Computed values

| Formula | Symmetry | Case | Method | Remark | Largest atomic shift in the host crystal [Å] |
|---|---|---|---|---|---|
| Ta5WMo6 | Immm | neutral O interstitial, 24-atom cell | DFT (r2SCAN) | - | 0.342 |
| ZnGdCsTe3 | Cmcm, #63 | neutral Xe in an interstitial position (Xe_i), 36-atom cell | DFT (PBEsol) | - | 1.552 |
| PtSe | P42/m, #84 | neutral interstitial Pt (Pt_i), 32-atom cell | DFT (r2SCAN) | - | 0.312 |
| Y2IrNi3As4 | P-4m2 | neutral Ir interstitial, 30-atom cell | DFT (r2SCAN) | doubtful: a label or description may not fit the structure that was computed | 2.424 |
| Ni3Pd3GeSi5 | P4mm, #99 | neutral Ge vacancy (VGe), 48-atom cell | DFT (r2SCAN) | - | 0.125 |
| SnGe2Si9 | Cm | neutral F interstitial, 36-atom cell | DFT (r2SCAN) | - | 0.852 |
| Cs2TaOCl5 | I4mm | neutral Cu interstitial, 36-atom cell | DFT (r2SCAN) | - | 0.384 |
| MgSe2 | Pnnm | neutral Mg interstitial, 24-atom cell | DFT (r2SCAN) | - | 0.478 |
| Co2HfCSi | Cmcm | neutral C interstitial, 30-atom cell | DFT (r2SCAN) | - | 0.238 |
| VCl3 | P-31m | neutral Cu interstitial, 24-atom cell | r2SCAN+D3(BJ) | - | 0.166 |
| c-Zr3N4 | - | neutral F in an interstitial position (F_i), 28-atom cell | DFT (r2SCAN) | - | 2.152 |
| RhMg2 | Cmcm, #63 | neutral O in an interstitial position (O_i), 36-atom cell | DFT (r2SCAN) | - | 0.275 |
| GaBaP2O8 | C2/m, #12 | neutral interstitial P (P_i), 36-atom cell | DFT (r2SCAN) | - | 0.446 |
| ZrAgKF6 | P312, #149 | neutral interstitial Ag (Ag_i), 27-atom cell | hybrid DFT (HSE06) | - | 1.690 |
| Ga4Zn5Ag | R-3m, #166 | neutral Ag vacancy (VAg), 40-atom cell | DFT (r2SCAN) | - | 0.160 |
| La3SeO3 | R-3, #148 | neutral interstitial La (La_i), 28-atom cell | DFT (r2SCAN) | - | 2.313 |
| ZnIr4La2Ge3 | P-4m2, #115 | neutral H in an interstitial position (H_i), 30-atom cell | DFT (r2SCAN) | - | 0.136 |
| V3N2 | R-3c, #167 | neutral interstitial N (N_i), 40-atom cell | DFT (r2SCAN) | - | 0.160 |
| AlCo2Zr2 | Immm, #71 | neutral B in an interstitial position (B_i), 30-atom cell | DFT (r2SCAN) | - | 0.281 |
| Cd2KF5 | Immm, #71 | neutral H in an interstitial position (H_i), 32-atom cell | DFT (r2SCAN) | - | 0.571 |
| Hf2ScBa3O9 | P-3m1, #164 | neutral N in an interstitial position (N_i), 30-atom cell | DFT (PBEsol) | - | 0.383 |
| SrAg3Al2 | Cmcm | neutral N interstitial, 24-atom cell | DFT (r2SCAN) | - | 0.348 |
| La2GeS5 | Pbam, #55 | neutral Li in an interstitial position (Li_i), 32-atom cell | DFT (r2SCAN) | - | 1.609 |
| BaSb | P-62m, #189 | neutral Sb vacancy (VSb) (site 2 of 2), 36-atom cell | DFT (r2SCAN) | - | 0.593 |